{"compound": "Cu7Al", "space_group": "R-3m", "system": "(11-20) slab, 5.2 Å thick", "method": "r2SCAN", "surface energy [J/m²]": 1.63}
{"compound": "ordered WS0.25Te1.75", "space_group": "Cm", "system": "Bi_Te defect (site 2 of 7), 1/14 substitution", "method": "HSE06", "theoretical widest gap near the Fermi level [eV]": 0.728, "theoretical gap between filled and empty levels [eV]": 0.000}